{"formula": "Cr4Mn", "sg": "I4/m", "xc": "r²SCAN", "magnitude of the Mn quadrupole coupling constant [MHz]": 7.88, "Mn NQR frequency ν_NQR (highest line) [MHz]": 2.36}
{"formula": "ZrNb₂Mo", "sg": "#123", "xc": "r²SCAN", "atomic volume [Å³ per atom]": 18.5}
{"formula": "CaLaIrGe2", "sg": "C2/m", "xc": "r²SCAN", "DOS at the Fermi level [per eV per atom]": 0.52}
{"formula": "Fe₄Rh", "sg": "#166", "expt.": "Fe0.8Rh0.2 (alloy): saturation moment per atom = 2.42 μB", "xc": "r²SCAN", "saturation magnetization [T]": 2.29, "degree of spin polarisation at the Fermi energy [%]": -30}
{"formula": "Ba3Cr2MoO9", "sg": "P63/mmc", "xc": "r²SCAN+U shifted to the HSE06 gap", "calculated absorption onset energy minus bandgap [eV]": 0.13, "optical absorption edge at 10 μm⁻¹ (direct transitions only) [eV]": 2.77, "direct contribution to the absorption coefficient at 589 nm [per μm]": 0.00, "ideal solar conversion efficiency of a 0.5 micron thick PV cell without phonon-assisted absorption [%]": 9.8}
{"formula": "CsAuTe₃", "sg": "#15", "xc": "r²SCAN+rVV10", "bulk modulus K [GPa]": 18}
{"formula": "C₁₇H₁₅ClN₂O₅", "sg": "#2", "xc": "r²SCAN+rVV10", "electron occupation of the 2p subshell per nitrogen atom": 2.6, "barycentre of the filled part of the N 2p band referenced to the valence band edge E_v [eV]": -5.53, "electron occupation of the 3p subshell per chlorine atom": 5.1, "barycentre of the filled part of the Cl 3p band referenced to the valence band edge E_v [eV]": -3.46}
{"formula": "Ba₂(CN₂)BrCl", "sg": "#8", "xc": "HSE06", "calculated band gap E_g [eV]": 5.14}
{"formula": "BaCaMg₂Ag₄", "sg": "#166", "xc": "r²SCAN", "reflectance at 450 nm [%]": 69, "reflectance at 550 nm [%]": 70, "reflectance at 633 nm [%]": 74, "reflectance at 650 nm [%]": 75}
{"formula": "NaTl₂YCl₆", "sg": "#14", "xc": "r²SCAN+rVV10", "average Na Bader charge [e]": 0.88, "average Tl Bader charge [e]": 0.77, "average Y Bader charge [e]": 2.18, "average Cl Bader charge [e]": -0.77}
{"formula": "LaIrPtIn5", "sg": "Imm2", "xc": "r²SCAN", "zz component of the La electric-field-gradient tensor in its principal axis system [×10²¹ V/m²]": 19.0, "asymmetry parameter η of the La EFG tensor": 0.34, "magnitude of the La quadrupole coupling constant [MHz]": 94.5, "La NQR frequency ν_NQR (highest line) [MHz]": 20.0}
{"formula": "C₁₀H₂₀MgO₁₂", "sg": "#2", "xc": "r²SCAN+rVV10", "bandgap pressure coefficient α_P [meV/GPa]": -31.9, "calculated ∂E_g/∂(ln V) [eV]": 0.68, "calculated volume deformation potential of the minimum direct band gap [eV]": 0.68, "bulk modulus (K) [GPa]": 21.2}